Ag₃ICl₂ (#63) (ion: Ag, by: vacancy) was studied in the learned potential PET-MAD (on structures that it relaxed and DFT didn't), where its migration barrier for Ag by vacancies, by a learned potential equals 0.01 eV and its migration barrier for Ag by vacancies in all three directions, by a learned potential equals 0.24 eV.
Within r2SCAN+U, scaled to measurement, Mo₃Mg₂Cs₂O₁₂ (#198) is found to have an energy of Mn²⁺'s emission from r2SCAN+U of 1.63 eV.